| Compound | Symmetry | Theory | VB1–VB2 splitting [eV] |
|---|---|---|---|
| SiO2 (silicon dioxide) | I-4 | r2SCAN | 0.09 |
| SnF4 (tin tetrafluoride) | I41/amd | r2SCAN | 0.00 |
| Ca4GeN4 | P21/c | r2SCAN | 0.00 |
| ordered W0.5Mo0.5Te0.5Se1.5 | P-6m2 | r2SCAN+rVV10 | 1.10 |